isolated slab with 8 metal-atom layers built from bulk P42/nmc HfO2 in the (112) orientation, indexed on a 3.6 × 3.6 × 5.2 Å cell, with 3 × (O replaced by NH) on each face per 36 Å² cell by PBEsol on r2SCAN+rVV10 geometries (remark: not checked against measurements) => surface formation energy (mean of both faces, relative to the crystal and free NH3 and H2O at 0 K) 2.65 J m⁻², formation energy relative to bulk monoclinic P21/c and gas-phase NH3 and H2O at 0 K 885.2 meV per cation, total energy of the corresponding bulk phase relative to the bulk m-phase (P21/c) 134.8 meV per cation, ΔE per O → NH substitution vs. the bare slab (NH3 in, H2O out, negative if favorable) 0.712 eV
(243) aluminum surface in Fm-3m, #225, unreconstructed, vicinal to (111) by PBEsol (remark: not checked against measurements) => surface formation energy 1.12 J m⁻² [lab value: Al (fcc, Fm-3m): mean surface energy 1.14 J/m²]
free-standing (001) slab of antipolar orthorhombic (Pbca) ZrO2 with 6 cation layers, indexed on a 10.1 × 5.3 × 5.1 Å cell, at +1.5% biaxial strain, bare by r2SCAN on r2SCAN+rVV10 geometries (remark: not checked against measurements) => surface formation energy (mean of both faces, relative to the equally strained crystal) 1.70 J m⁻², total energy referenced to the zero-strain bulk monoclinic phase (space group P21/c) 539.2 meV per cation, ΔE_bulk of the parent crystal at the same strain vs. the strain-free m-phase (P21/c) 56.3 meV per cation, magnitude of the vacuum-level step across the film 0.00 eV
m-Hf0.5Zr0.5O2 (-101) slab in vacuum (P21/c, 16 cation layers), Hf and Zr in alternate planes, bare by LDA on r2SCAN+rVV10 geometries (remark: not checked against measurements) => surface formation energy (mean of both faces) 1.63 J m⁻², E − E(bulk monoclinic P21/c) 222.4 meV per cation, magnitude of the vacuum-level step across the film 0.00 eV
(111) ruthenium aluminide surface in Pm-3m, #221, outer planes as cut: Al/Ru/Al/Ru at depths of 0.0/0.9/1.7/2.6 Å by rev-vdW-DF2 (remark: not checked against measurements) => surface formation energy (at mid-range chemical potentials) 2.51 J m⁻², surface formation energy (Al-poor limit) 2.62 J m⁻², surface formation energy (Al-rich limit) 2.41 J m⁻²
unsupported (101) thin film of I41/amd anatase TiO2 with a thickness of 4 metal-atom layers, 2×1 cell, with 1 H2O taken up on each face per 39 Å² cell by one-shot HSE06 on r2SCAN+rVV10 orbitals and geometries (remark: the same calculation in r2SCAN+rVV10 missed its lab check) => surface formation energy (mean of both faces, relative to the crystal and free H2O at 0 K) 0.28 J m⁻², adsorption energy per H2O relative to the bare film (negative if favorable) -0.717 eV